DFT results

[PBEsol] V3W3Cr2, (010) film, about 8 Å thick ({110} on the underlying tetragonal axes): density of states within about 0.2 eV of the Fermi level = 0.834 states/eV per atom
[TM] CaZnSn in F-43m, (110) surface, 11.7 Å film: work function = 3.59 eV